DFT results

PtAu7 in Fm-3m by r2SCAN → formation energy 0.00 eV per atom
TiNiZn3 in Pm-3m by r2SCAN → formation energy -0.27 eV per atom